HgP2 [P63/mmc], (0001) in-plane biaxial strain of +3% by rev-vdW-DF2 -> N(E) within ~0.2 eV of EF 0.094 states/eV per atom, elastic strain energy 14.29 meV/atom, average in-plane normal stress (+ tensile, − compressive) 2.921 GPa
MgCoCuZn [Pmmm] by optPBE-vdW -> N(E) within ~0.2 eV of EF 0.539 states/eV per atom, average vF 3.496 10⁵ m/s